Computed values

With r²SCAN, we obtain for W3Pt (#11) a density of 19.83 g/cm³, an energy above competing phases of 38 meV/atom, a cohesive energy of 7.49 eV/atom and a states at Fermi level of 0.50 per eV per atom.
Calculations on Nb5Si3 (#140) with r²SCAN yield a density of 7.07 g/cm³, an energy above competing phases of -61 meV/atom, a cohesive energy of 6.51 eV/atom and a states at Fermi level of 0.37 per eV per atom. Experimentally, it has a density of 7.09 g/cm³ (α, tetragonal, from X-rays).
With r²SCAN, we obtain for ThAuGe (#187) a density of 12.12 g/cm³, an energy above competing phases of 14 meV/atom and a states at Fermi level of 0.73 per eV per atom.
Calculations on K2PbH2S3 (P1) with r²SCAN yield a density of 3.29 g/cm³, an energy above competing phases of 24 meV/atom and a cohesive energy of 3.08 eV/atom.
With r²SCAN, we obtain for ZnGa2TiN4 (#7) a density of 5.48 g/cm³, an energy above competing phases of 29 meV/atom and a cohesive energy of 4.70 eV/atom.
Calculations on CdSnF6 (#148) with r²SCAN yield a density of 4.78 g/cm³, an energy above competing phases of -72 meV/atom and a cohesive energy of 3.85 eV/atom.
With r²SCAN, we obtain for ScAlO3 (R3c) a density of 4.08 g/cm³, an energy above competing phases of 54 meV/atom and a cohesive energy of 6.76 eV/atom. Experimentally, ScAlO3 (perovskite, Pnma) has a density of 4.28 g/cm³.
Calculations on AgTcO4 (#31) with PBEsol yield a density of 4.94 g/cm³.
With r²SCAN, we obtain for KLaTi2O6 (#146) a density of 5.13 g/cm³, an energy above competing phases of 43 meV/atom and a cohesive energy of 6.43 eV/atom.
With r²SCAN, we obtain for Sr3InN (Pm-3m) a density of 4.41 g/cm³, an energy above competing phases of 63 meV/atom, a cohesive energy of 3.11 eV/atom and a states at Fermi level of 0.95 per eV per atom.
Calculations on W2ReOs4BeB2 (#127) with r²SCAN yield a density of 18.44 g/cm³, an energy above competing phases of 50 meV/atom, a cohesive energy of 7.41 eV/atom and a states at Fermi level of 0.46 per eV per atom.
Calculations on ordered Na2.5Li0.5Bi (#25) with r2SCAN+rVV10 yield a density of 4.20 g/cm³ and a cohesive energy of 2.02 eV/atom.
With r²SCAN, we obtain for C15 CaNi2 (#227) a density of 5.80 g/cm³, an energy above competing phases of -6 meV/atom, a cohesive energy of 3.92 eV/atom and a states at Fermi level of 0.74 per eV per atom.
Calculations on AgScS2 (#152) with r²SCAN yield a density of 4.56 g/cm³, an energy above competing phases of -7 meV/atom and a cohesive energy of 4.63 eV/atom.
Calculations on CoPtBe2 (#225) with r²SCAN yield a density of 11.23 g/cm³, an energy above competing phases of -50 meV/atom, a cohesive energy of 5.06 eV/atom and a states at Fermi level of 0.22 per eV per atom.
Calculations on smirnite (Bi2O2(TeO3)) with r2SCAN+D4 yield a density of 7.90 g/cm³ and an energy above competing phases of -18 meV/atom. In experiments on Bi2O2(TeO3) (Aem2), the density is 7.78 g/cm³ (smirnite, specific gravity).
With r²SCAN, we obtain for NiAs-type TiSe (#194) (non-spin-polarized) a density of 5.98 g/cm³, a cohesive energy of 4.61 eV/atom and a states at Fermi level of 0.487 per eV per atom.
Calculations on LaSeF (#194) with r²SCAN yield a density of 6.18 g/cm³, an energy above competing phases of -19 meV/atom and a cohesive energy of 5.79 eV/atom.
Calculations on ZrIrSn (#189) with r²SCAN yield a density of 11.54 g/cm³, an energy above competing phases of 18 meV/atom, a cohesive energy of 6.14 eV/atom and a states at Fermi level of 0.14 per eV per atom.
Calculations on Ca2Pt2Cd (#71) with r2SCAN+rVV10 yield a density of 8.83 g/cm³, a cohesive energy of 4.46 eV/atom and a states at Fermi level of 0.41 per eV per atom.
Calculations on Sr2Pd (#139) with PBE yield a density of 4.44 g/cm³, an energy above competing phases of 76 meV/atom, a cohesive energy of 2.71 eV/atom and a states at Fermi level of 0.66 per eV per atom.
With r2SCAN+rVV10, we obtain for austinite (CaZn(AsO4)(OH)) a density of 4.39 g/cm³, an energy above competing phases of -23 meV/atom and a cohesive energy of 4.63 eV/atom. Experimentally, it has a density of 4.12 g/cm³ (austinite).
Calculations on SnS (#141) with r2SCAN+rVV10 yield a density of 5.24 g/cm³, an energy above competing phases of 24 meV/atom and a cohesive energy of 3.77 eV/atom. Experiment gives SnS (Pnma) a cohesive energy of 682 kJ/mol (heats of formation). Experiment gives SnS (herzenbergite, Pnma) a density of 5.197 g/cm³ (calculated from cell, X-ray).
With r2SCAN+rVV10, we obtain for pyrargyrite Ag3SbS3 a density of 5.86 g/cm³, an energy above competing phases of 15 meV/atom and a cohesive energy of 3.27 eV/atom. As measured, it has a density of 5.8 g/cm³ (pyrargyrite, specific gravity).